Relaxed structures from a DFT study of Se on N's site at the threading mixed (a+c) dislocation in GaN (P63mc)

They can include metastable forms and reference structures, such as a clean host or a free molecule. Learned potentials proposed many of the starting structures, and made any amorphous part.

The defect in the dipole's cell (Ga336N335Se, charge -1), relaxed in r2SCAN:
672
Lattice="19.2073 -19.3712 2.4399 18.9034 19.3712 -3.2153 0 0 10.3674" pbc="T T T"
N 13.749 12.054 -2.018
N 21.722 9.216 -1.762
N 16.985 11.986 -1.797
N 23.355 11.996 -1.776
N 20.195 11.982 -1.719
N 15.519 14.831 -1.687
N 18.769 14.764 -1.593
N 21.951 14.763 -1.601
Ga 28.043 7.452 -1.527
Ga 13.697 10.152 -1.468
Ga 26.457 10.165 -1.374
N 20.646 17.538 -1.392
N 17.464 17.57 -1.386
Ga 15.306 7.283 -1.341
Ga 26.611 4.724 -1.164
Ga 24.913 7.429 -1.214
Ga 16.913 10.112 -1.219
Ga 23.309 10.161 -1.169
Ga 15.372 12.938 -1.199
Ga 24.952 12.917 -1.171
Ga 18.553 7.347 -1.12
Ga 21.758 7.391 -1.083
Ga 20.129 10.132 -1.119
Ga 18.6 12.895 -1.067
Ga 21.794 12.908 -1.057
Ga 23.495 4.658 -0.965
Ga 28.581 2.089 -0.857
Ga 20.324 4.614 -0.921
Ga 17.19 15.693 -0.918
Ga 20.39 15.673 -0.891
Ga 25.422 1.936 -0.759
Ga 22.271 1.874 -0.669
Ga 19.092 18.449 -0.671
Ga 35.341 0.959 -0.613
Ga 32.201 1.233 -0.64
Ga 19.118 1.826 -0.64
N 32.569 4.781 -0.4
N 7.086 4.647 -0.261
Ga 12.843 0.539 -0.122
Ga 34.164 3.77 -0.129
N 10.36 4.577 -0.087
Ga 9.882 0.844 0.045
N 8.868 7.406 -0.036
Ga 3.577 0.923 0.075
Ga 6.738 0.916 0.059
Ga 29.389 -3.549 0.157
N 29.548 4.814 0.227
N 10.538 10.227 0.156
N 31.294 -4.382 0.281
Ga 16.774 -3.8 0.304
Ga 5.449 3.701 0.281
N 12.126 7.316 0.264
Ga 8.658 3.669 0.352
N 13.737 4.395 0.441
N 27.98 7.48 0.412
Ga 7.216 6.479 0.472
N 13.751 10.145 0.493
Ga 11.93 3.576 0.581
N 15.339 7.263 0.628
N 26.412 10.189 0.57
N 12.201 -4.772 0.725
Ga 31.183 4.088 0.677
Ga 10.431 6.418 0.672
N 24.888 7.428 0.731
N 16.937 10.11 0.744
Ga 15.393 -6.59 0.825
N 26.579 4.711 0.776
N 18.569 7.325 0.842
N 20.128 10.134 0.837
N 23.286 10.171 0.78
N 15.421 12.958 0.763
N 24.909 12.95 0.777
N 10.647 -7.437 0.88
Ga 31.305 -6.275 0.893
N 17.117 4.496 0.932
Ga 29.607 6.613 0.86
N 21.756 7.381 0.87
Ga 12.096 9.206 0.926
N 18.606 12.914 0.891
N 21.773 12.931 0.895
N 33.47 -1.668 1.046
N 20.344 4.584 1.038
N 23.495 4.643 0.985
N 17.213 15.73 1.03
N 28.62 2.037 1.092
Ga 13.679 6.286 1.058
Ga 28.023 9.279 1.051
N 20.373 15.71 1.061
N 7.56 -7.385 1.239
Ga 13.842 -4.059 1.183
N 25.425 1.928 1.195
Ga 15.299 9.154 1.245
Ga 13.74 12.028 1.191
Ga 12.279 -6.584 1.331
N 9.232 -4.666 1.273
N 30.271 -0.48 1.322
N 35.361 1.019 1.347
N 32.236 1.339 1.299
N 15.988 1.643 1.346
N 19.138 1.783 1.317
N 22.288 1.848 1.286
Ga 26.5 6.547 1.291
Ga 24.885 9.255 1.34
N 19.067 18.496 1.282
Ga 33.142 -3.55 1.401
N 27.186 -0.717 1.442
Ga 28.186 3.863 1.356
Ga 16.959 6.389 1.425
Ga 18.525 9.193 1.439
Ga 16.97 11.97 1.429
Ga 10.697 -9.241 1.491
N 6.176 -4.606 1.513
Ga 23.366 6.493 1.507
Ga 21.726 9.227 1.469
Ga 20.183 11.974 1.51
Ga 23.357 11.993 1.459
Ga 15.543 14.795 1.548
N 11.198 -1.985 1.567
N 21.026 -0.956 1.624
N 24.153 -0.897 1.557
Ga 15.571 3.519 1.579
Ga 25.109 3.77 1.639
Ga 20.19 6.45 1.553
Ga 18.761 14.745 1.627
Ga 21.938 14.748 1.628
N 8.063 -1.847 1.697
N 14.745 -1.367 1.697
N 17.869 -1.053 1.706
Ga 18.791 3.653 1.736
Ga 21.977 3.708 1.745
Ga 9.172 -6.504 1.782
N 4.909 -1.828 1.784
Ga 35.136 -0.866 1.79
N 12.821 0.569 1.807
N 34.142 3.862 1.805
Ga 17.453 17.531 1.838
Ga 20.624 17.515 1.835
Ga 10.834 -3.823 1.853
N 22.931 -3.702 1.889
N 26.003 -3.635 1.851
Ga 32.075 -0.593 1.871
Ga 27.076 1.126 1.902
N 19.823 -3.747 1.992
N 28.965 -3.333 1.967
N 3.602 0.946 2.03
N 6.761 0.943 2.013
N 9.895 0.884 1.996
Ga 20.771 0.918 2.047
Ga 23.922 0.974 1.986
Ga 30.35 1.498 1.963
N 23.073 -14.724 2.138
N 24.79 -6.459 2.14
Ga 7.778 -3.706 2.147
Ga 28.84 -1.447 2.093
Ga 17.643 0.835 2.091
Ga 33.848 2.004 2.119
N 19.902 -14.725 2.2
N 21.602 -6.492 2.166
N 16.746 -3.883 2.24
Ga 14.642 0.58 2.247
N 5.474 3.724 2.239
N 21.629 -11.984 2.272
N 24.829 -11.969 2.262
N 20.087 -9.254 2.35
N 23.262 -9.232 2.252
N 26.483 -9.202 2.325
N 28.031 -6.41 2.278
Ga 4.65 -3.688 2.28
Ga 22.652 -1.83 2.33
Ga 25.785 -1.752 2.27
N 8.686 3.701 2.314
N 16.783 -14.665 2.383
N 18.473 -11.975 2.429
N 18.46 -6.543 2.357
Ga 19.514 -1.881 2.414
Ga 12.869 -1.397 2.406
Ga 9.706 -1.001 2.396
N 7.237 6.495 2.432
Ga 16.369 -2.037 2.523
Ga 3.358 -0.921 2.518
Ga 6.528 -0.927 2.471
N 11.957 3.596 2.537
N 31.06 3.782 2.49
Ga 19.617 -18.453 2.552
N 16.934 -9.262 2.61
Ga 24.535 -4.582 2.615
Ga 27.606 -4.525 2.559
N 10.462 6.427 2.638
Ga 21.479 -15.684 2.739
N 15.336 -11.94 2.742
Ga 21.429 -4.626 2.658
Ga 11.558 1.702 2.727
Ga 8.385 1.822 2.743
Ga 5.217 1.855 2.732
Ga 18.337 -15.684 2.845
Ga 23.222 -7.376 2.822
N 15.335 -6.563 2.763
Ga 18.358 -4.689 2.841
Ga 2.05 1.847 2.755
Ga 32.673 4.681 2.849
N 29.545 6.552 2.797
Ga 20.062 -12.924 2.944
Ga 23.224 -12.906 2.862
Ga 21.693 -10.157 2.933
Ga 24.873 -10.123 2.915
Ga 20.076 -7.417 2.935
Ga 26.435 -7.329 2.89
N 31.427 -6.29 2.863
N 12.126 9.175 2.899
N 13.788 -9.241 3.002
N 13.72 -3.778 3
Ga 7.102 4.622 2.96
N 13.739 6.282 3.037
N 27.975 9.25 2.991
Ga 18.549 -10.17 3.112
Ga 28.096 -10.094 3.063
Ga 10.359 4.533 3.125
Ga 16.937 -12.895 3.173
N 12.207 -11.893 3.183
Ga 16.961 -7.447 3.225
Ga 29.744 -7.226 3.21
N 26.447 6.502 3.234
Ga 8.856 7.393 3.178
N 15.363 9.104 3.214
N 13.85 11.889 3.152
N 12.216 -6.527 3.27
Ga 15.306 -4.726 3.322
N 33.254 -3.51 3.338
N 28.089 3.766 3.295
N 24.861 9.238 3.285
Ga 15.413 -10.15 3.439
N 10.641 -9.204 3.432
N 16.998 6.354 3.39
N 18.553 9.178 3.399
N 21.727 9.213 3.421
Ga 10.507 10.217 3.353
N 17.019 11.963 3.391
N 23.362 11.994 3.408
N 15.534 3.514 3.526
Ga 29.694 4.755 3.475
N 20.188 6.422 3.509
N 23.338 6.458 3.457
Ga 12.08 7.288 3.472
N 20.211 11.974 3.465
N 15.752 14.817 3.501
Ga 13.832 -12.808 3.58
N 25.051 3.711 3.586
N 18.849 14.756 3.585
N 21.98 14.76 3.58
Ga 13.839 -7.449 3.664
N 9.113 -6.461 3.725
N 35.129 -0.815 3.743
N 18.763 3.615 3.695
N 21.934 3.663 3.699
Ga 13.765 4.412 3.673
Ga 28.044 7.454 3.657
Ga 13.738 10.066 3.713
N 10.738 -3.738 3.788
N 32.089 -0.578 3.808
Ga 15.321 7.253 3.844
Ga 26.459 10.165 3.81
N 20.663 17.54 3.792
N 17.499 17.574 3.8
Ga 12.269 -10.109 3.859
Ga 31.604 -4.431 3.941
N 23.87 0.918 3.943
N 27.037 1.046 3.863
N 30.299 1.398 3.904
Ga 15.396 12.935 3.947
Ga 12.351 -4.728 3.971
Ga 29.45 -3.397 4.026
N 28.865 -1.511 4.028
N 17.599 0.789 4.041
N 20.724 0.865 4.001
Ga 26.612 4.728 4.02
Ga 24.914 7.43 3.97
Ga 16.924 10.098 3.962
Ga 23.312 10.16 4.014
Ga 24.956 12.918 4.012
Ga 10.714 -7.417 4.125
N 7.714 -3.655 4.092
N 33.854 2.087 4.069
Ga 17.085 4.542 4.148
Ga 18.558 7.339 4.064
Ga 21.76 7.39 4.101
Ga 20.134 10.127 4.065
Ga 18.618 12.892 4.11
Ga 21.803 12.907 4.125
N 4.607 -3.647 4.229
N 25.767 -1.815 4.228
N 14.605 0.548 4.179
Ga 23.495 4.66 4.221
N 22.615 -1.884 4.284
Ga 33.48 -1.744 4.277
N 12.817 -1.326 4.342
Ga 28.582 2.104 4.325
Ga 20.327 4.612 4.264
Ga 17.295 15.69 4.269
Ga 20.43 15.672 4.293
N 19.469 -1.938 4.368
N 6.475 -0.879 4.426
N 9.65 -0.948 4.355
Ga 25.416 1.948 4.431
N 19.639 -18.422 4.508
Ga 7.587 -7.385 4.481
Ga 9.263 -4.691 4.517
N 27.807 -4.493 4.533
N 16.369 -2.117 4.472
N 3.317 -0.877 4.472
Ga 32.21 1.257 4.548
Ga 19.12 1.824 4.544
Ga 22.272 1.875 4.516
Ga 19.11 18.455 4.512
N 21.4 -4.667 4.609
N 24.58 -4.607 4.573
Ga 30.293 -0.478 4.6
Ga 35.346 0.966 4.573
Ga 15.971 1.718 4.569
N 21.498 -15.66 4.692
Ga 6.172 -4.621 4.749
Ga 27.27 -0.738 4.715
N 11.497 1.785 4.684
N 2.008 1.889 4.708
N 5.177 1.895 4.686
N 8.349 1.87 4.699
N 18.345 -15.648 4.795
N 23.235 -12.888 4.816
N 23.209 -7.387 4.776
N 18.287 -4.747 4.784
Ga 11.147 -2.073 4.801
Ga 24.166 -0.872 4.789
N 32.57 4.781 4.787
N 20.056 -12.905 4.893
N 21.681 -10.153 4.884
N 24.885 -10.113 4.872
N 20.033 -7.435 4.882
N 26.466 -7.317 4.851
Ga 8.034 -1.881 4.924
Ga 14.722 -1.284 4.937
Ga 17.858 -0.992 4.929
Ga 21.02 -0.92 4.854
N 7.085 4.644 4.922
N 28.121 -10.101 5.028
Ga 4.883 -1.85 5.013
N 16.91 -12.867 5.114
N 18.515 -10.168 5.056
Ga 22.964 -3.669 5.125
Ga 26.18 -3.611 5.094
Ga 12.843 0.538 5.061
Ga 34.168 3.775 5.058
N 10.361 4.573 5.097
N 8.867 7.395 5.146
N 16.893 -7.477 5.167
N 29.777 -7.256 5.19
Ga 19.831 -3.708 5.228
Ga 9.883 0.843 5.229
Ga 6.738 0.916 5.242
Ga 18.095 -17.513 5.261
N 15.19 -4.817 5.258
Ga 3.578 0.922 5.258
N 10.536 10.195 5.329
Ga 19.953 -14.76 5.434
Ga 23.108 -14.749 5.366
N 15.358 -10.164 5.38
Ga 21.613 -6.462 5.395
Ga 24.8 -6.421 5.356
N 29.548 4.81 5.414
N 12.128 7.306 5.448
N 13.766 -12.843 5.519
Ga 21.66 -11.992 5.505
Ga 24.842 -11.969 5.487
Ga 23.275 -9.212 5.482
Ga 26.486 -9.169 5.542
Ga 28.073 -6.287 5.489
Ga 16.776 -3.799 5.488
Ga 5.449 3.699 5.464
Ga 8.658 3.667 5.536
Ga 16.856 -14.716 5.623
Ga 20.117 -9.242 5.587
N 13.765 -7.482 5.604
Ga 18.487 -6.513 5.597
N 13.74 4.389 5.626
N 27.98 7.478 5.596
Ga 18.525 -11.993 5.668
N 32.174 -4.774 5.682
Ga 7.213 6.473 5.655
N 13.762 10.108 5.691
N 12.207 -10.135 5.797
Ga 11.931 3.573 5.766
N 15.346 7.25 5.816
N 26.412 10.188 5.754
Ga 16.984 -9.272 5.852
N 12.203 -4.772 5.908
Ga 31.182 4.081 5.86
Ga 10.431 6.412 5.856
N 24.89 7.425 5.916
N 16.94 10.101 5.929
N 15.417 12.94 5.931
Ga 15.402 -11.978 5.984
Ga 15.395 -6.59 6.008
N 26.582 4.702 5.961
Ga 29.607 6.609 6.044
N 18.572 7.321 6.027
N 20.13 10.131 6.021
N 23.288 10.17 5.964
N 24.909 12.95 5.961
N 10.649 -7.436 6.064
Ga 31.481 -6.427 6.12
N 17.121 4.492 6.118
N 21.76 7.377 6.054
Ga 12.094 9.191 6.111
N 18.607 12.912 6.072
N 21.773 12.931 6.078
Ga 13.847 -9.273 6.246
N 33.515 -1.703 6.241
N 20.349 4.58 6.223
N 23.504 4.633 6.171
Ga 13.681 6.28 6.243
Ga 28.023 9.277 6.234
N 17.222 15.725 6.232
N 20.375 15.709 6.249
N 28.63 2.026 6.276
Ga 12.276 -11.934 6.426
N 7.563 -7.385 6.423
Ga 13.843 -4.058 6.366
N 25.452 1.897 6.387
Ga 15.308 9.137 6.435
Ga 13.766 11.972 6.384
Ga 12.28 -6.584 6.514
N 9.236 -4.666 6.456
N 30.286 -0.468 6.524
N 35.372 1.017 6.532
N 32.253 1.327 6.487
N 15.991 1.642 6.53
N 19.145 1.78 6.502
N 22.301 1.84 6.472
Ga 28.185 3.849 6.544
Ga 26.501 6.541 6.474
Ga 24.886 9.253 6.523
N 19.067 18.495 6.467
Ga 33.351 -3.634 6.583
Ga 16.963 6.384 6.611
Ga 18.529 9.189 6.623
Ga 16.971 11.964 6.6
Ga 23.357 11.993 6.643
Ga 10.698 -9.24 6.675
N 6.187 -4.606 6.695
N 24.194 -0.916 6.744
N 27.298 -0.811 6.669
Ga 20.193 6.447 6.737
Ga 23.37 6.486 6.691
Ga 21.728 9.225 6.653
Ga 20.184 11.972 6.692
Ga 15.571 14.77 6.714
N 11.2 -1.984 6.751
N 21.044 -0.96 6.809
Ga 15.57 3.518 6.761
Ga 25.119 3.751 6.825
Ga 18.769 14.738 6.817
Ga 21.94 14.747 6.814
N 8.068 -1.847 6.881
N 14.749 -1.366 6.882
N 17.877 -1.054 6.89
Ga 18.795 3.65 6.92
Ga 21.982 3.702 6.929
Ga 9.174 -6.503 6.966
Ga 10.837 -3.822 7.037
N 4.917 -1.828 6.968
Ga 35.158 -0.873 6.967
Ga 32.105 -0.62 7.035
N 12.823 0.571 6.991
N 34.144 3.858 6.992
Ga 17.455 17.533 7.024
Ga 20.625 17.516 7.02
Se 29.837 -3.753 7.061
N 22.983 -3.706 7.078
N 26.181 -3.682 7.074
Ga 27.116 1.077 7.084
Ga 30.365 1.489 7.148
N 18.057 -17.459 7.214
N 19.843 -3.748 7.177
N 3.607 0.947 7.214
N 6.764 0.944 7.197
N 9.897 0.885 7.18
Ga 20.779 0.914 7.232
Ga 23.938 0.959 7.172
N 23.073 -14.725 7.321
N 21.607 -6.49 7.347
N 24.797 -6.469 7.315
Ga 7.784 -3.705 7.331
Ga 17.647 0.834 7.274
Ga 33.857 1.998 7.305
N 19.903 -14.724 7.384
N 24.827 -11.974 7.444
N 23.263 -9.231 7.436
N 16.754 -3.882 7.424
Ga 28.97 -1.535 7.373
Ga 14.644 0.58 7.431
N 5.475 3.724 7.422
N 21.629 -11.984 7.456
N 20.088 -9.252 7.533
N 26.482 -9.221 7.503
N 18.463 -6.541 7.54
N 28.032 -6.447 7.478
Ga 4.666 -3.688 7.464
Ga 22.676 -1.834 7.515
Ga 25.83 -1.79 7.456
N 8.688 3.703 7.498
N 16.785 -14.661 7.566
N 18.474 -11.973 7.613
Ga 19.526 -1.882 7.597
Ga 12.871 -1.397 7.59
Ga 9.709 -1 7.58
N 7.235 6.492 7.615
Ga 19.618 -18.453 7.735
Ga 16.374 -2.037 7.706
Ga 3.368 -0.919 7.702
Ga 6.533 -0.925 7.654
N 11.959 3.599 7.721
N 31.06 3.768 7.675
N 16.935 -9.26 7.794
Ga 21.457 -4.625 7.839
Ga 24.61 -4.59 7.778
N 10.464 6.433 7.823
Ga 21.479 -15.685 7.922
N 15.336 -11.939 7.926
N 15.336 -6.562 7.947
Ga 27.771 -4.576 7.941
Ga 11.56 1.704 7.911
Ga 2.054 1.848 7.939
Ga 8.388 1.823 7.927
Ga 5.22 1.855 7.915
Ga 18.339 -15.682 8.029
Ga 23.223 -12.909 8.044
Ga 23.224 -7.374 8.004
Ga 18.369 -4.687 8.023
Ga 32.672 4.676 8.031
N 29.545 6.547 7.98
Ga 20.062 -12.923 8.128
Ga 21.693 -10.156 8.116
Ga 24.87 -10.131 8.095
Ga 20.079 -7.414 8.118
Ga 26.424 -7.352 8.052
N 31.428 -6.427 8.085
Ga 7.103 4.621 8.144
N 12.12 9.197 8.085
Ga 28.091 -10.112 8.243
N 13.788 -9.241 8.186
N 13.723 -3.778 8.184
N 13.736 6.294 8.22
N 27.974 9.248 8.175
Ga 18.549 -10.168 8.295
Ga 10.361 4.537 8.309
Ga 16.938 -12.893 8.357
N 12.206 -11.893 8.367
Ga 16.963 -7.445 8.408
Ga 29.703 -7.29 8.389
N 26.446 6.498 8.417
Ga 8.853 7.39 8.363
N 15.327 9.158 8.403
N 12.217 -6.526 8.454
Ga 15.31 -4.725 8.505
N 33.272 -3.56 8.544
N 28.088 3.755 8.483
N 24.859 9.237 8.469
Ga 15.413 -10.149 8.623
N 10.641 -9.205 8.616
N 16.985 6.372 8.575
N 23.336 6.457 8.64
N 18.542 9.189 8.583
Ga 10.494 10.209 8.55
N 15.532 3.519 8.708
Ga 29.692 4.749 8.658
N 20.183 6.426 8.693
Ga 12.082 7.302 8.658
Ga 13.831 -12.808 8.764
Ga 13.84 -7.448 8.848
Ga 31.623 -4.567 8.758
N 25.053 3.701 8.769
N 9.113 -6.461 8.909
N 35.125 -0.827 8.923
N 18.758 3.62 8.879
N 21.933 3.662 8.882
Ga 13.765 4.42 8.857
Ga 12.269 -10.109 9.042
N 10.739 -3.738 8.972
N 32.087 -0.604 8.974
N 27.047 1.015 9.036
N 23.871 0.91 9.126
N 30.285 1.357 9.082
Ga 12.352 -4.728 9.155
N 17.598 0.79 9.224
N 20.723 0.864 9.184
Ga 10.714 -7.417 9.309
N 7.715 -3.655 9.276
N 28.901 -1.712 9.339
N 33.845 2.076 9.254
Ga 17.078 4.551 9.33
N 4.608 -3.647 9.415
N 25.761 -1.838 9.402
N 14.605 0.549 9.363
N 22.613 -1.889 9.467
Ga 33.478 -1.758 9.454
N 12.817 -1.325 9.525
N 9.65 -0.947 9.539
N 19.467 -1.94 9.55
N 6.475 -0.878 9.61
N 19.647 -18.418 9.691
Ga 7.587 -7.385 9.665
Ga 9.263 -4.691 9.701
N 24.566 -4.631 9.731
N 16.368 -2.117 9.655
N 3.317 -0.877 9.656
N 21.394 -4.671 9.788
Ga 30.292 -0.522 9.771
Ga 15.97 1.72 9.752
N 21.499 -15.66 9.876
Ga 6.173 -4.621 9.933
N 27.816 -4.569 9.879
Ga 27.278 -0.767 9.886
N 11.497 1.787 9.868
N 2.007 1.889 9.893
N 5.177 1.896 9.87
N 8.349 1.871 9.883
N 18.346 -15.648 9.979
N 23.232 -12.892 9.999
N 23.196 -7.394 9.96
N 26.418 -7.358 10.02
N 18.284 -4.748 9.966
Ga 11.147 -2.073 9.985
Ga 21.018 -0.921 10.037
Ga 24.164 -0.876 9.973
N 20.055 -12.906 10.077
N 21.675 -10.156 10.067
N 24.873 -10.127 10.054
N 20.028 -7.437 10.065
Ga 8.034 -1.88 10.108
Ga 14.721 -1.283 10.12
Ga 17.856 -0.992 10.112
N 18.512 -10.169 10.24
N 28.111 -10.108 10.212
Ga 4.883 -1.85 10.197
N 16.909 -12.868 10.298
Ga 22.956 -3.676 10.302
Ga 26.117 -3.613 10.287
Ga 18.101 -17.514 10.444
N 16.891 -7.478 10.351
N 29.719 -7.286 10.363
N 15.187 -4.818 10.441
Ga 19.827 -3.71 10.41
Ga 24.779 -6.431 10.546
Ga 19.953 -14.76 10.618
Ga 23.108 -14.751 10.55
N 15.356 -10.166 10.563
Ga 21.605 -6.464 10.58
N 13.764 -12.847 10.703
Ga 21.658 -11.994 10.689
Ga 24.837 -11.977 10.672
Ga 23.268 -9.218 10.665
Ga 26.466 -9.194 10.73
Ga 28.005 -6.41 10.694
Ga 16.857 -14.716 10.807
Ga 20.113 -9.244 10.77
N 13.763 -7.483 10.787
Ga 18.484 -6.514 10.781
Ga 18.524 -11.994 10.852
N 12.205 -10.137 10.981
Ga 16.982 -9.273 11.036
Ga 15.401 -11.98 11.168
Ga 13.845 -9.274 11.43
Ga 12.275 -11.936 11.61
N 18.053 -17.463 12.399
